Computed values

We ran HSE on VMoN (#129) and found that its formation enthalpy is -0.7 eV/atom.

When TaW₂Ga (#123) (fixed TaV₂Ga cell) is calculated with r²SCAN, the intrinsic resistivity at 300 K is 22 uOhm cm.

We ran LDA on LiTaOsPb (#216) and found that its average electron effective mass is 0.46 m₀.

When LiSmS2 (R-3m) (+1.12% shear strain between [0001] and [11-20]) is calculated with GGA-PBEsol (remark: without LO-TO splitting), the ω_max(Γ) is 265 cm^-1.

When Ca4GeTe5 (I4) is calculated with GGA-PBEsol (remark: without LO-TO splitting), the ω_max(Γ) is 186 cm^-1.

We ran GFN1-xTB (tight binding) on TiMo2Se6 (P3m1) (-1% biaxial strain in the (0001) plane) (remark: doubtful: it relaxed to a cell whose proportions differ from the given one's by over 8%) and found that its volume per atom is 20 A^3/atom.

When TaW₃ (#123) is calculated with r²SCAN, the intrinsic resistivity at 300 K is 4 uOhm cm.

We ran PBEsol+D3 on Cs₃Ag₃P₂ (#166) and found that its average electron effective mass is 0.40 m₀.

We ran GGA-PBEsol on Li₂NaAuO (#123) and found that its K0 is 46 GPa.

We ran GGA-PBEsol on HfZr₂Rh₆Ga₃ (#71) and found that its formation enthalpy is -0.9 eV/atom.

We ran PET-OMAD-S (machine-learned potential) on YAuTe₂ (#166) and found that its formation enthalpy is -0.7 eV/atom.

When KLi₂VO₄ (#121) is calculated with HSE, the computed min. direct gap is 5.506 eV.

We ran PBEsol+DMFT on La2Mn2O3Te2 (I4/mmm) (-1.6% biaxial strain in the (100) plane) and found that its largest lasting magnetic moment of any d shell in the paramagnetic regime is 4.768 μB and its max. d-shell μ_inst is 4.793 μB.

We ran r²SCAN on Nb₃TiCN₃ (#99) and found that its density of states within about 0.2 eV of the Fermi energy is 0.435 states/eV per atom.

When Zn₂Cu₃Ge (#166) is calculated with r2SCAN+SOC, the computed band gap Eg is 0.0 eV.

When Rh₄S₃OCl₄ (#156) is calculated with rVV10, the formation enthalpy is -0.7 eV/atom.

When In₂Se₅ (#87) is calculated with r²SCAN, the ε∞ (isotropic average) is 9.085 and the static refractive index n(0) averaged over directions is 3.014.

We ran HSEsol on L12 Pt3Ni (Pm-3m) and found that its computed band gap Eg is 0.0 eV.

When WAlO₄ (#65) (under biaxial strain of +2% in the (001) plane) is calculated with HSE, the computed band gap Eg is 0.0 eV.

When ScInAl₂N₄ (#12) (external pressure of 6 GPa) is calculated with GGA-PBEsol, the volume per atom is 10 A^3/atom.

When CaLaCu (#63) is calculated with r²SCAN, the unit-cell edge length a is 3.909 Å, the lattice parameter b is 21.23 Å, the lattice constant c is 4.482 Å, the mass density is 4.332 g cm⁻³ and the average nearest-neighbor distance is 3.014 Å.

We ran r²SCAN on YLuO3 (Pnma) and found that its lowest zone-center optical phonon frequency (negative if imaginary) is -60.03 cm^-1, its ε∞ (isotropic average) is 4.135 and its static refractive index n(0) averaged over directions is 2.034.

We ran r²SCAN on Fr₃ScF₆ (#87) and found that its computed band gap Eg is 6.5 eV.

We ran r²SCAN on D022 TaAl₃ (under biaxial strain of +1% in the (001) plane) and found that its lattice strain perpendicular to the (001) planes is -0.396 %.